Computed values

Crystal & System & Functional & Remark & Result \\
\hline
SiF$_{3}$ on the (111) surface of rhodium & - & optB88-vdW//rev-vdW-DF2 & the same calculation in rev-vdW-DF2 missed its lab check & formation energy w.r.t. HF(g) + SiH$_{4}$(g) + H$_{2}$(g) -5.16 eV \\
Zr(CH2)(CH3) adsorbed on Si-terminated ZrSi2(021) (axes c < a < b) & - & RPBE//rev-vdW-DF2 & the same calculation in rev-vdW-DF2 missed its lab check & formation energy relative to Zr(s), CH$_{4}$(g) and H$_{2}$(g) 0.58 eV \\
Al(CH$_{3}$)$_{2}$ on the Al-terminated CuAl$_{2}$(001) slab (θ phase, initial Cu adatom density 21.9 per nm²) & 1.46 nm² cell & optB88-vdW//rev-vdW-DF2 & the same calculation in rev-vdW-DF2 missed its lab check on clean surfaces; the surface itself rearranges; the layer rearranges into a lower form than its reference; an adsorbed state may be short-lived; the layer has a lower arrangement that the search missed; the layer is metastable & formation energy relative to Al(s), CH$_{4}$(g) and H$_{2}$(g) -0.17 eV; adsorption energy difference from the bare surface (positive if weaker) -0.83 eV \\
NH$_{2}$* on the Ni-terminated δ-Ni$_{2}$Si(100) surface (axes b < a < c) & - & RPBE//rev-vdW-DF2 & the same calculation in rev-vdW-DF2 missed its lab check & ΔE$_{form}$ (ref. NH$_{3}$(g) and H$_{2}$(g)) -0.32 eV \\
CHCHCHCHCH adsorbed on Si-terminated NbSi2(10-12) & - & RPBE//rev-vdW-DF2 & the same calculation in rev-vdW-DF2 missed its lab check & ΔE$_{form}$ (ref. CH$_{4}$(g) and H$_{2}$(g)) 6.61 eV \\
C$_{2}$H$_{5}$ on the (0001) surface of cobalt & - & rev-vdW-DF2 & this method missed its lab check & ΔE$_{form}$ (ref. CH$_{4}$(g) and H$_{2}$(g)) 1.00 eV \\
Al(N(CH$_{3}$)$_{2}$)3Cl* on CoAl(110) with mixed Al/Co termination & - & rev-vdW-DF2 & this method missed its lab check & formation energy relative to Al(s), CH$_{4}$(g), NH$_{3}$(g), HCl(g) and H$_{2}$(g) 1.45 eV \\
O-vacancy defect near the interface of an amorphous HfO$_{2}$ film on amorphous InGaZn$_{4}$O$_{7}$ & 1.8 Å into the amorphous HfO2 from interface 2, at a site bonded to 3 Hf, Fermi level at the VBM of amorphous InGaZn4O7, against O2 molecules & r²SCAN & one site in one model; the defect moves or rebonds away from this site; a lower structure may be missing; not checked against measurements & defect formation energy E$_{f}$ for q = +2 -0.78 eV \\
SiHCl$_{2}$* on Ni/Si-terminated NiSi(111) with Si* preadsorbed at 2.6 nm⁻² & 1.16 nm² cell & r2SCAN+rVV10//rev-vdW-DF2 & the same calculation in rev-vdW-DF2 missed its lab check on clean surfaces & formation energy w.r.t. HCl(g) + SiH$_{4}$(g) + H$_{2}$(g) -2.46 eV; adsorption energy difference from the bare surface (positive if weaker) 0.35 eV \\
CH$_{3}$O(ads) on IrAl(110) with Al/Ir termination & - & RPBE//rev-vdW-DF2 & the same calculation in rev-vdW-DF2 missed its lab check & formation energy w.r.t. CH$_{4}$(g) + H$_{2}$O(g) + H$_{2}$(g) 1.14 eV \\
interstitial F in amorphous Ga-Zn oxide (Ga:Zn = 1:1) & at a site where it rests at charge -1 as a fluoride ion, with F bonded to Ga at 1.88 Å, Zn at 2.15 Å, Fermi level at the conduction band minimum, against ½F2 & DD-PBE0 & a learned potential made the glass; not checked against measurements; one site in one model & E^f (q = -1) -4.45 eV \\
V_Si near the interface of a pseudomorphic Si$_{0.75}$Ge$_{0.25}$ epilayer on Si(001) & 3.4 Å into the Si0.75Ge0.25 from interface 1, at a site bonded to 4 Si, Fermi level at the VBM of Si0.75Ge0.25, against Si & HISS & one site in one model; a nearby site is lower; a lower state of another sort isn't counted; not checked against measurements & defect formation energy E$_{f}$ for q = 0 4.51 eV; defect formation energy E$_{f}$ for q = -1 5.31 eV \\